DFT results

When the (100) surface of LiMgAs in P4/nmm (9.8 Å film) is calculated with PBEsol, the E$_{surf}$ is 0.9 J/m2.
When zinc-blende ZnS(110) (slab thickness = 7.6 Å) is calculated with Stillinger-Weber (force field), the E$_{surf}$ is 1.2 J/m2.
When YAlInN$_3$(11$\bar{2}$0) in P3m1, trigonal (slab thickness = 8.1 Å) is calculated with r²SCAN, the E$_{surf}$ is 1.8 J/m2.
We ran MACE-MPA-0 (machine-learned potential) on Hf$_3$C$_2$N(001) in I4/mmm, tetragonal (slab thickness = 13.7 Å) and found that its E$_{surf}$ is 2.0 J/m2.
When ordered W$_{0.5}$Mo$_{0.5}$Si$_2$(010) in Cmmm, orthorhombic (slab thickness = 11.8 Å) is calculated with PBE, the E$_{surf}$ is 2.4 J/m2.
We ran PBEsol+D3(BJ) on the (001) surface of BaH2 in Pnma (11.6 Å film) (remark: doubtful: it includes the strain energy of another functional's geometry) and found that its E$_{surf}$ is 0.7 J/m2.
When orthorhombic ruthenium ditelluride(100) (slab thickness = 13.4 Å) is calculated with PBEsol (remark: doubtful: it includes the strain energy of another functional's geometry), the E$_{surf}$ is 1.5 J/m2.
When the (10-10) surface of NbAl5 in P6322 (8.7 Å film) is calculated with PBE, the E$_{surf}$ is 1.7 J/m2.
When wurtzite zinc oxide(10$\bar{1}$0) in P6$_3$mc, hexagonal (slab thickness = 11.2 Å) is calculated with PET-OMAD-S (machine-learned potential), the E$_{surf}$ is 1.0 J/m2.
We ran PBE on Ga$_5$AlAs$_6$(010) in Cm, monoclinic (slab thickness = 12.2 Å) (remark: doubtful: the reference from which the result counts may be unsound) and found that its E$_{surf}$ is 0.6 J/m2.
When TaVN(100) in P4/nmm, tetragonal (slab thickness = 7.6 Å) is calculated with r²SCAN (remark: doubtful: it includes the strain energy of another functional's geometry), the E$_{surf}$ is 3.3 J/m2.
We ran rigid-ion Morse (force field) on anatase-type zirconium dioxide(001) (slab thickness = 16.2 Å) and found that its E$_{surf}$ is 1.7 J/m2. In the lab, ZrO2 (monoclinic, P21/c) shows a mean surface energy of 2.9 J/m² (surface enthalpy, hydrated surface, averaged over facets, calorimetry on nanoparticles).